DFT results

RPBE predicts that a lone Cu ad-atom on Ni(111) has a d_min(adatom–Ni) at the saddle point of the lowest-energy hopping path of 2.35 Å, an adatom height at the transition state of the easiest hop, relative to the clean surface's outermost atom of 1.91 Å, a Bader charge at the saddle point for the most favorable hop of 0.08 e and an abs(μ_spin) on the adatom (Hirshfeld, easiest-hop saddle) of 0.04 μ_B.